{"compound": "Ir2SrGeSi", "space_group": "I4mm, #107", "method": "r2SCAN", "states at the Fermi level per eV per atom of its element (Sr 4d)": 0.20, "states at the Fermi level per eV per atom of its element (Ir 5d)": 0.21, "states at the Fermi level per eV per atom of its element (Ge 4s)": 0.027, "states at the Fermi level per eV per atom of its element (Ge 4p)": 0.19, "states at the Fermi level per eV per atom of its element (Si 3p)": 0.14}
{"compound": "YMg14Hf", "space_group": "Amm2", "method": "r2SCAN", "volume [Å³ per atom]": 23.3}
{"compound": "SnLa2N", "space_group": "Cccm, #66", "method": "r2SCAN+rVV10", "volume [Å³ per atom]": 28.6}
{"compound": "GaIn5Ag6", "space_group": "Immm, #71", "method": "r2SCAN", "wavelength (dip in reflectance) [nm]": 550, "reflectance (dip in reflectance) [%]": 71}
{"compound": "Sn4Pd15Ti", "space_group": "P4/mmm, #123", "method": "r2SCAN", "formation energy [eV per atom]": -0.53}
{"compound": "SrIrV2O8", "space_group": "P-3m1", "method": "r2SCAN", "plasma frequency [eV]": 0.94, "rms Fermi velocity [×10⁵ m/s]": 1.18, "resistivity times mean free path [×10⁻¹⁶ Ω m²]": 90.6, "lowest plasma frequency [eV]": 0.05, "highest plasma frequency [eV]": 1.15, "resistivity times mean free path along best axis [×10⁻¹⁶ Ω m²]": 60.6}
{"compound": "InCdAgS3", "space_group": "Cm, #8", "method": "r2SCAN+rVV10", "bulk modulus [GPa]": 62}
{"compound": "PdRhLa4", "space_group": "P4/mcc, #124", "method": "r2SCAN", "field gradient Vzz (La) [×10²¹ V/m²]": 12.1, "field gradient's asymmetry (La)": 0.78, "quadrupole coupling size (La) [MHz]": 60.4, "highest NQR line (La) [MHz]": 12.1, "field gradient Vzz (Rh) [×10²¹ V/m²]": -3.70, "field gradient's asymmetry (Rh)": 0.00}
{"compound": "Ru2FeV3", "space_group": "Cmmm, #65", "method": "r2SCAN", "mean Bader charge (V) [e]": 1.00, "mean Bader charge (Fe) [e]": -0.53, "mean Bader charge (Ru) [e]": -1.23}
{"compound": "PdY5Se4", "space_group": "C2/m, #12", "method": "r2SCAN", "absorption of a small sphere in water (400 to 700 nm) [μm²/μm³]": 29, "absorption of a small sphere in water (700 to 1350 nm) [μm²/μm³]": 10}
{"compound": "CoMgY2La", "space_group": "P4/mmm, #123", "method": "r2SCAN", "electrons per atom (filled shells, Co 3d)": 8.0, "band centre from the Fermi level (filled shells, Co 3d) [eV]": -1.98}
{"compound": "Al4PdNiY2", "space_group": "Amm2, #38", "method": "r2SCAN", "electrons per atom (filled shells, Y 4d)": 2.1, "band centre from the Fermi level (filled shells, Y 4d) [eV]": -2.18, "electrons per atom (filled shells, Ni 3d)": 8.9, "band centre from the Fermi level (filled shells, Ni 3d) [eV]": -2.11, "electrons per atom (filled shells, Pd 4d)": 9.3, "band centre from the Fermi level (filled shells, Pd 4d) [eV]": -4.15}